Calculated properties

crystal; symmetry; system; theory; electron affinity [eV]
ordered TiSe₁.₅S₀.₅; -; 2D sheet; HSE06; 5.4
BiSbSTe₂; C2/m; (010) face, 4.2 Å film; LDA; 4.0
hafnium(IV) telluride; Fd-3m; (001) face, 11.3 Å film; r²SCAN; 5.0
ordered InAs₀.₇₅Sb₀.₂₅; P3m1; (11-20) face, 4.4 Å film; PBE; 3.5